PBE run on HfFe₂BaO₆ (#123) finished: magnetic moment = 0.54 μB/atom